Computed values

Task: estimate the PBE+D3(BJ) result for an atomically thin sheet of 1T-Nb2CS2 (layer number N = 1) (remark: doubtful: the k-mesh, or the interpolation on it, may be too coarse).
Answer: average DOS within approximately ±0.2 eV of the Fermi level 0.244 states/eV per atom

Task: estimate the DFT-r2SCAN result for LaNi2P2 [#139].
Answer: average DOS within approximately ±0.2 eV of the Fermi level 0.393 states/eV per atom